monoclinic HfO2, complex formed by a substitutional silicon impurity at the hafnium site and a substitutional scandium impurity at the hafnium site, charge -2, spin 1/2, about C1 symmetry, nucleus: Sc with 7 O at 2.05 to 2.31 Å, part of the defect, 2.88 Å from the atom with the most spin by r2SCAN on HSE06 geometries -> integrated spin magnetization in the atom's Voronoi volume 0.002 electrons
bare hexagonal La2O3(0001), reaction LaCl3* + PMe3(g) → LaCl3(PMe3)* at a top La atom (originally bonded to 6 O), 1.20 nm² cell by HSE06-D3(BJ)//r2SCAN+rVV10 (remark: not checked against measurements; a state may be metastable) -> ligand-uptake reaction energy -0.55 eV
reaction of [Ge(H2O)4]²⁺ with C3H2O4²⁻ in water to give [Ge(C3H2O4)(H2O)] and 3 H2O, ligand, in any protonation state: malonate by PBE0-D3(BJ)/SMD//B3LYP-D4 with 12 explicit outer waters (remark: the same calculation in ωB97M-V/SMD missed its lab check; the method's mean absolute error on like measurements is 3.3 log units) -> log₁₀ K_bind (25 °C) 11.4
gas-phase abstraction TS connecting the reactants Ta(CH3)3Cl2 + GeH3 to the products Ta(CH3)3Cl + GeH3Cl, doublet path by ωB97X-D3(BJ) (remark: a structure keeps a stray imaginary mode) -> magnitude of the imaginary wavenumber 92 1/cm, r(Ta–Ge) for the extra bond linking the two reactants 3.16 Å, bond order (Mayer) of the additional Ta···Ge bonding interaction between the reactants 0.22, total Hirshfeld charge of the reactant 1 fragment -0.25 e, net unpaired spin population on the atoms from the first reactant 0.92